MnFeCo6Si8 (No. 146); GGA-PBEsol; electronic density of states near the Fermi level (within about 0.4 eV) 0.631 states/eV per atom; spin polarization near EF -20.61 %; maximum site-projected spin moment 0.458 μB
AgLiTa2O6 (No. 65), P = 6 GPa; CHGNet 0.3.0 (machine-learned potential); cell volume per atom 11.7 Å³/atom
SnZnS2 (No. 187); LDA; heat of formation -0.49 eV atom⁻¹
Fe3AlO6 (No. 146); GGA-PBE; heat of formation -1.67 eV atom⁻¹
Sc2AlGaN4 (No. 156); GGA-PBEsol; cell volume per atom 12.5 Å³/atom
PbSnSe2 (R-3m), +3.6% uniaxial strain along [11-20]; GGA-PBE; strain energy per atom 6.155 meV per atom; longitudinal stress in uniaxial tension (+) or compression (−) 1.959 GPa
Be15Cr6Cu8 (No. 225); GGA-PBE; a-axis lattice constant 10.40 Å
B6N5P (No. 8), (001) plane strained biaxially by +2.4%; GGA-PBE; largest P–ligand distance in the first coordination shell 1.875 Å; perpendicular strain ε⊥ along the (001) normal -0.945 %
PbSi3C4 (No. 156); GGA-PBEsol; heat of formation 0.36 eV atom⁻¹
LaZn2 (No. 191), under +1.5% shear between [1-100] and [0001]; GGA-PBEsol; electronic density of states near the Fermi level (within about 0.2 eV) 0.825 states/eV per atom; average Fermi velocity 4.035 10⁵ m/s; strain energy per atom 0.312 meV per atom; stress in shear 0.335 GPa
Nb2VN3 (No. 8), uniaxially strained by +1% along [001]; GGA-PBE; largest V–ligand distance in the first coordination shell 2.213 Å; mean transverse normal strain -0.228 %
PbAs2S4 (No. 62), uniaxially strained by -2.25% along [001]; r²SCAN; calculated minimum direct band gap 1.055 eV